HSEsol run on trigonal MoCrC (P3m1), neutral chromium-on-molybdenum antisite (Cr_Mo), 27-site supercell finished: electronic density of states near the Fermi level (within about 0.4 eV) = 0.502 states/eV per atom
DFT-PBEsol run on monoclinic PdIn (C2/m) finished: electronic density of states near the Fermi level (within about 0.4 eV) = 0.366 states/eV per atom
DFT (LDA) run on trigonal Al3NiPt (P3m1) finished: electronic density of states near the Fermi level (within about 0.4 eV) = 0.238 states/eV per atom
r2SCAN+rVV10 run on trigonal TiMoSe2Te2 (P3m1), bismuth atom occupying a selenium lattice site (Bi_Se) (next to 3 Ti), substituted fraction x = 1/8 finished: electronic density of states near the Fermi level (within about 0.4 eV) = 0.385 states/eV per atom
r2SCAN+SOC run on NiCuAl2 (Fm-3m), Au substituting for Cu, 1 in 8 finished: electronic density of states near the Fermi level (within about 0.4 eV) = 0.228 states/eV per atom
BLYP run on triclinic SrMg2Sn4 (P-1), neutral strontium vacancy (V_Sr), 28-site supercell finished: electronic density of states near the Fermi level (within about 0.4 eV) = 0.365 states/eV per atom
hybrid DFT (HSE06) run on hP12-WB2 (P63/mmc), gallium atom occupying a boron lattice site (Ga_B) (site 1 of 3), 12.5% Ga doping finished: electronic density of states near the Fermi level (within about 0.4 eV) = 0.301 states/eV per atom
DFT (LDA) run on orthorhombic Zr2Co2Ni (Immm) finished: electronic density of states near the Fermi level (within about 0.4 eV) = 1.168 states/eV per atom
DFT (r2SCAN) run on monoclinic Ba2AgB2O6 (C2/m), silicon atom occupying a boron lattice site (Si_B), substituted fraction x = 1/6 (remark: doubtful: the average over energy may be far from the value at the Fermi level itself, and can even change the other way) finished: electronic density of states near the Fermi level (within about 0.4 eV) = 0.116 states/eV per atom
BEEF-vdW run on Sc4PdZnAl2 (R-3m) finished: electronic density of states near the Fermi level (within about 0.4 eV) = 0.721 states/eV per atom
SOGGA run on orthorhombic ordered W0.5Mo0.5C (Imm2) finished: electronic density of states near the Fermi level (within about 0.4 eV) = 0.201 states/eV per atom
hybrid DFT (HSE06) run on La8As3P3N (R-3m) finished: electronic density of states near the Fermi level (within about 0.4 eV) = 0.488 states/eV per atom
DFT (r2SCAN) run on Ti5Si (R32), neutral Si vacancy, 24-atom cell finished: electronic density of states near the Fermi level (within about 0.4 eV) = 1.002 states/eV per atom
hybrid DFT (HSE06) run on trigonal HfTaNb (P3m1), neutral hafnium-on-niobium antisite (Hf_Nb), 27-site supercell finished: electronic density of states near the Fermi level (within about 0.4 eV) = 0.944 states/eV per atom
WC run on rhombohedral RuPdSi4 (R-3m) finished: electronic density of states near the Fermi level (within about 0.4 eV) = 0.372 states/eV per atom
hybrid DFT (HSE06) run on Mg2Pd6B (Fm-3m) finished: electronic density of states near the Fermi level (within about 0.4 eV) = 0.186 states/eV per atom
DFT-PBEsol run on tetragonal Ca8As5S (I-4), antimony atom occupying an arsenic lattice site (Sb_As) (site 2 of 2), substituted fraction x = 1/10 finished: electronic density of states near the Fermi level (within about 0.4 eV) = 0.440 states/eV per atom
HSE12 run on monoclinic MgAgF4 (P21/c), neutral magnesium-on-silver antisite (Mg_Ag), 24-site supercell finished: electronic density of states near the Fermi level (within about 0.4 eV) = 0.154 states/eV per atom
DFT (r2SCAN) run on tetragonal ZrTi2TaGe2 (P4mm), hafnium atom occupying a titanium lattice site (Hf_Ti), substituted fraction x = 1/8 finished: electronic density of states near the Fermi level (within about 0.4 eV) = 0.653 states/eV per atom
HSE12s run on Mo6CoAg (Pm-3) finished: electronic density of states near the Fermi level (within about 0.4 eV) = 0.535 states/eV per atom, spin polarization P close to the Fermi level = 4.40 %, maximum atom-resolved spin moment = 2.619 μB
OFR2 run on rhombohedral Sr2RuGa (R3m), aluminum atom occupying a gallium lattice site (Al_Ga), 14.3% Al doping finished: electronic density of states near the Fermi level (within about 0.4 eV) = 0.689 states/eV per atom
rev-vdW-DF2 run on NbRh (Pmma), Ag substituting for Rh (site 1 of 2), 1 in 12 finished: electronic density of states near the Fermi level (within about 0.4 eV) = 0.875 states/eV per atom
hybrid DFT (HSE06) run on monoclinic Ta5TiC5Si (Cm), oxygen atom occupying a carbon lattice site (O_C) (site 4 of 5), 20% O doping finished: electronic density of states near the Fermi level (within about 0.4 eV) = 0.271 states/eV per atom
AM05 run on tetragonal Hf3Ti4N7 (I4mm), zirconium atom occupying a titanium lattice site (Zr_Ti) (site 4 of 4), 25% Zr doping finished: electronic density of states near the Fermi level (within about 0.4 eV) = 0.365 states/eV per atom